tetragonal indium aluminum phosphide InAlP2 (P-4m2), silicon at an interstitial site
functional: r²SCAN
shortest Si–P bond length, q = +3: 2.30 angstrom
shortest Si–P bond length, q = 0: 2.26 angstrom
shortest Si–P bond length, q = -1: 2.25 angstrom
shortest Si–P bond length, q = -2: 2.25 angstrom